Calculated properties

When the (001) surface of NpB12 (Fm-3m) (7.4 Å film) is calculated with PBEsol, the surface energy per unit area is 4.15 J m-2.
We ran PBEsol on a (1 0 0)-oriented surface of orthorhombic palladium indium arsenide Pd<sub>3</sub>In<sub>2</sub>As (#36) (film thickness 17.4 Å) (remark: doubtful: the cells may differ in a second way, such as a distortion that only some of them made, so their differences needn't come from the stated change) and found that its surface energy per unit area is 1.01 J m-2.
We ran r2SCAN+rVV10 on a (0 0 1)-oriented surface of orthorhombic Pd-In compound Pd<sub>2</sub>In (#62) (film thickness 8.2 Å) (remark: doubtful: it includes the strain energy of another functional's geometry) and found that its surface energy per unit area is 1.62 J m-2.
We ran PBEsol on a (11-20)-oriented surface of hexagonal Ca-Y-Pt-Sn compound CaYPt<sub>4</sub>Sn<sub>2</sub> (#187) (film thickness 6.8 Å) and found that its surface energy per unit area is 1.24 J m-2.
When the (010) surface of MgCd3S3Se (Cm) (4.1 Å film) is calculated with HSE06, the surface energy per unit area is 0.35 J m-2.
When the (100) surface of CoCuAl (P21/m) (3.8 Å film) is calculated with r2SCAN+rVV10 (remark: doubtful: it includes the strain energy of another functional's geometry), the surface energy per unit area is 2.09 J m-2.
We ran HSE06 on a (10-10)-oriented surface of hexagonal La-Ir-Sn compound LaIrSn (#189) (film thickness 12.9 Å) (remark: doubtful: it includes the strain energy of another functional's geometry) and found that its surface energy per unit area is 1.17 J m-2.
We ran PBEsol on a (10-11)-oriented surface of rhombohedral Co-Pt-Ni compound Co<sub>2</sub>PtNi<sub>2</sub> (#166) (film thickness 8.9 Å) and found that its surface energy per unit area is 2.37 J m-2.